amorphous SiO2 slab bearing 4.1 OH per square nanometer of surface, band of the antisymmetric deformation of CH3 bonded to Si (4 modes per cell) at the reacting site before the step O-H* + O-SiMe2(NMe2)* → (O)2SiMe2* + HNMe2 (earlier: SiMe2(NMe2)2 binds at O-H and loses NMe2 as HNMe2), 1.5 nm² cell by rev-vdW-DF2 (remark: not checked against measurements; one small patch, and a learned potential made the glass) -> I_IR per cell (E ⊥ surface) 9.0 km/mol
clean Si(100)-p(2×2) with buckled dimers, band of the C-H stretch of CH2 bonded to C and N (the higher in wavenumber of 2 such; 2 modes per cell) at the reacting site after the step Hf(NEtMe)4 → Hf(NEtMe)3* + NEtMe*, 1.2 nm² cell by DFT (PBEsol) (remark: not checked against measurements; the product may have lower forms) -> I_IR per cell (E ⊥ surface) 1.7 km/mol